Computed values

Crystal, Symmetry, System, Functional, Result
Rb2PtC2, P-3m1, -, HSE06 + spin-orbit coupling, undoped electrical conductivity over relaxation time along the a axis at 900 K 0.00071 ×10¹⁸ per Ω m s; σ_cc/τ at zero doping and T = 900 K 0.0092 ×10¹⁸ per Ω m s
CsBaVS₄, #62, T = 300 K, r2SCAN+rVV10, κ_L along a 0.48 W/m·K; b-axis lattice thermal conductivity 0.67 W/m·K; phonon thermal conductivity parallel to c 0.55 W/m·K